Simulation summary

1. Fm-3m PbSe(110) on R-3c LaAlO3(11-20): r2SCAN+rVV10 with HSE06 band edges band offset VBM(film) − VBM(substrate) 2.67 eV, band offset CBM(film) − CBM(substrate) -2.26 eV